Calculated properties

low-cristobalite SiO2(101) (single-silanol coverage: 4.9 nm⁻²), loss peak (mostly the O-H stretch of weakly hydrogen-bonded OH bonded to Si; the lower in wavenumber of 2 such) in the infrared difference spectrum (after less before, reacting groups only, field normal to the surface, 20 cm-1 line width) of the step O-H* + Si(nPr)Cl3 → O-SiCl3* + C3H8, slab model with a cell area of 1.6 nm² | r2SCAN+rVV10 (remark: such values missed their lab check in r2SCAN+rVV10; the product may have lower forms) | harmonic vibrational wavenumber ν̃ 3697 cm-1